DFT results

r²SCAN+U run on Ba16Cu7ThHfTe7O48 (P4/mmm) (remark: the magnetic order is undecided) finished: net magnetization = 0.01 μ_B/atom